DFT results

Compound, Space group, Case, Functional, Result
P2N6H10S, "P2_1/c, no. 14", "Br incorporated on the S sublattice, host decomposition products as atomic reservoirs", r2SCAN+rVV10 with HSE06 band edges, E_form at the VBM (q = +1) -0.42 eV; E_form at the VBM (q = 0) 1.86 eV; E_form at the VBM (q = -1) 4.90 eV
LiTa3O8, "C2/c, no. 15", "Ti incorporated on the Ta sublattice, 8f site at (0.24, 0.09, 0.75), most favorable growth conditions for the defect", r2SCAN with HSE06 band edges, E_form at the VBM (q = +3) -0.89 eV; E_form at the VBM (q = +2) -0.13 eV; E_form at the VBM (q = +1) 0.63 eV; E_form at the VBM (q = 0) 1.94 eV; E_form at the VBM (q = -1) 2.94 eV; E_form at the VBM (q = -2) 7.67 eV
Mn2HfWO8(010) surface, "Cmmm, no. 65", "top layer 2 O, then Mn2HfWO4", r2SCAN+U, computed surface electronic gap 1.35 eV
Li8PtO6(10-11) surface, "R-3, no. 148", "top layer Li, then O, from the bulk band edges", r2SCAN meta-GGA, ionisation energy 3.8 eV